In-Ga-O in the amorphous phase (In:Ga at. ratio 1:5), Ga atom (bonded to 5 O; 3.50 Å from the defect) at an O vacancy with two H 4.2 and 7.2 Å away (charge +2; as one H on metal and a hydroxyl; the missing O was bonded to 3 Ga; the metals nearest to the vacant site are Ga at 1.9 Å, Ga at 2.2 Å, Ga at 2.3 Å, Ga at 3.0 Å and Ga at 3.0 Å) by DFT-r2SCAN (remark: not checked against measurements; a learned potential made the glass; without the cell's charged background, about 0.2 eV higher per unit of positive charge; with the core hole its sign may differ) -> Ga 1s binding energy shift in the initial-state approximation, relative to the Ga mean in the pristine film -0.23 eV, initial-state ΔBE(Ga 1s) vs. the same atom without the defect 0.36 eV
amorphous Ga-Zn oxide (Ga:Zn = 5:1), Ga atom (with a share of the trapped electrons; neighbours O at 1.91, 2.09, 2.18 and 2.27 Å; nearest metal Zn at 2.58 Å; 1.52 Å from the defect) at an O vacancy with one H 2.4 Å away (charge -1; as H on metal; the missing O was bonded to 2 Ga and 1 Zn; the metals nearest to the vacant site are Ga at 1.5 Å, Zn at 1.7 Å, Ga at 2.1 Å, Ga at 2.6 Å and Ga at 2.9 Å) by DFT-r2SCAN (remark: not checked against measurements; a learned potential made the glass; metals trap two of the electrons; without the cell's charged background, about 0.2 eV higher per unit of positive charge; with the core hole its sign may differ) -> Ga 1s binding energy shift in the initial-state approximation, relative to the Ga mean in the pristine film 0.10 eV, initial-state ΔBE(Ga 1s) vs. the same atom without the defect -0.28 eV
amorphous form of Ga2O3, Ga atom (bonded to 4 O and 1 H; to 5 O without the defect; 1.98 Å from the defect) at an O vacancy holding two H (charge 0; as two H on metals; the missing O was bonded to 3 Ga; nearest metals Ga at 1.7 Å, Ga at 2.1 Å, Ga at 2.9 Å, Ga at 3.2 Å and Ga at 3.5 Å) by DFT-r2SCAN (remark: not checked against measurements; a learned potential made the glass; with the core hole its sign may differ) -> Ga 1s binding energy shift in the initial-state approximation, relative to the Ga mean in the pristine film 0.59 eV, initial-state ΔBE(Ga 1s) vs. the same atom without the defect 0.55 eV